Computed values

[DD-RSH-CAM] wurtzite CdS, Cr interstitial (Cr_i): distance from the Cr atom to its nearest neighbour, S (charge +2) = 2.56 Å, distance from the Cr atom to its nearest neighbour, S (charge +1) = 2.57 Å
[r2SCAN+rVV10] 3R-MoS2 (R3m), interstitial Cr: distance from the Cr atom to its nearest neighbour, S (charge +2) = 2.38 Å, distance from the Cr atom to its nearest neighbour, S (charge 0) = 2.36 Å